Simulation summary

r²SCAN+U run on Cu2MgHfO4 [Pnnm] finished: formation energy per atom = -2.39 eV atom⁻¹
r²SCAN+rVV10 run on BiSbAs [P-3m1] finished: K0 = 39 GPa
r²SCAN+D4 run on Al4V2O11 [P-1] finished: magnetic moment per atom = 0.00 Bohr magnetons per atom
DFT (r2SCAN) run on ZrN [P6_3/mmc] finished: r2SCAN resistivity of a square wire of width 8 nm at 300 K = 13.0 μΩ cm
r²SCANh run on K2ZnAlAs2Cl [I-4m2] finished: formation energy per atom = -1.07 eV atom⁻¹
DFT (r2SCAN) run on Zr4O5N2(110) slab [I4cm] finished: surface energy γ = 1.61 J m⁻²
r²SCAN+rVV10 run on SmHgW2O8 [P-1], (01-2) surface finished: surface energy γ = 0.52 J m⁻²
r²SCAN0 run on CsScHf3O8 [Cm] finished: volume = 14.3 Å³ per atom
DFT-LDA run on SmPd2Bi [Fm-3m], compare: mixture (remark: 4f levels left out) finished: V0 (LDA) = 19.87 Å³ per atom, E_form calculated within the LDA = -0.732 eV atom⁻¹
r²SCAN+U run on Ni3O4 [C2/m] finished: density ρ = 5.83 g/cm^3, energy above the lowest-energy combination of other phases = 56 meV/atom, DOS at the Fermi level = 0.12 per eV per atom
hybrid DFT (HSE06) run on La4LuBiV6O24 [F222] finished: BTE-calculated κ_latt in the direction of easiest heat flow at 300 K (DFT-HSE06) = 2.01 W m-1 K-1
DFT (r2SCAN) run on Rb3KAu4Zn4 [P-3m1] finished: volume = 31.2 Å³ per atom
DFT (r2SCAN) run on SrPd2Al2(103) slab [P4/nmm] finished: work function Φ = 3.61 eV
DFT (r2SCAN) run on Mn3Al4Si2C2 [C2/c] finished: magnetic moment per atom = 0.00 Bohr magnetons per atom
r²SCAN+rVV10 run on KMnTe3 [P-1] finished: magnetic moment per atom = 0.00 Bohr magnetons per atom
r²SCAN+rVV10 run on Li2ScZrSb8O15N [C2] finished: formation energy per atom = -1.88 eV atom⁻¹
Meep, on r²SCAN+rVV10 with the gap of HSE06 run on AgCu2TaS4 [P-42m] finished: WGP extinction ratio at 193 nm = 22.3 dB, transmission of the wire grid at 193 nm = 35 %
Boltzmann equation in the hybrid HSE06, with Ag's mass set to 45 run on AgMn4O8 [Cm], temperature: 300, mass of: Ag, mass: 45.0 (remark: without scattering by spins, k-mesh untested) finished: direction-averaged lattice thermal conductivity κ_lat at 300 K from the HSE06 phonon BTE with one element's atomic mass altered = 13.61 W m-1 K-1, κL along the highest-κL direction with one element's mass modified (BTE, HSE06, 300 K) = 28.99 W m-1 K-1, phonon thermal conductivity κph in the lowest-κ direction at 300 K, from the Boltzmann equation with the HSE06 hybrid functional and a modified mass for one element = 4.61 W m-1 K-1, κL,max/κL,min at 300 K (HSE06 phonon BTE, mass of one element altered) = 6.29, average isotopically pure lattice thermal conductivity at 300 K (BTE, HSE06, atomic mass of one element changed) = 13.67 W m-1 K-1, HSE06 phonon BTE thermal conductivity in the a direction at 300 K with a modified mass for one atomic species = 5.09 W m-1 K-1
DFT (r2SCAN) run on Os2B [P6_3/mmc] finished: r2SCAN resistivity of a square wire of width 8 nm at 300 K = 13.3 μΩ cm
DD-r²SCANH with spin-orbit coupling run on Zr3TiO8 [P2_1] finished: DD-r2SCANH minimum direct gap minus fundamental gap = 0.00 eV
DFT (r2SCAN) run on Sm6ReO12 [P2_1/c] finished: formation energy per atom = -3.34 eV atom⁻¹
DFT (r2SCAN) run on K2GeH2 [P-1], (012) surface finished: surface energy γ = 0.16 J m⁻²
r²SCAN+U+rVV10 run on TaVO5 [Pnma] finished: density ρ = 5.40 g/cm^3, energy above the lowest-energy combination of other phases = 12 meV/atom
DFT (r2SCAN) run on NiTiTe2 [P-3m1] finished: rigidity modulus = 45 GPa, Young's modulus = 107 GPa